Simulation summary

Calculations on the reaction O-H* + SiMe3(NMe2) → O-SiMe2(NMe2)* + CH4 (first ligand exchange) on α-cristobalite SiO$_2$(101) with 4.9 single Si-OH groups per nm² (1.63 nm² slab cell) with transition-state theory on rev-vdW-DF2//r²SCAN+rVV10 (remark: r2SCAN+rVV10 missed its lab check on barriers; a higher saddle may lie on the way) yield a log10 of the surface reaction rate constant in s⁻¹, starting from the adsorbed state, at 100 °C of -13.7, a log10 of the surface reaction rate constant in s⁻¹, starting from the adsorbed state, at 200 °C of -8.2, a log10 of the surface reaction rate constant in s⁻¹, starting from the adsorbed state, at 300 °C of -4.6 and a log10 of the surface reaction rate constant in s⁻¹, starting from the adsorbed state, at 400 °C of -2.0.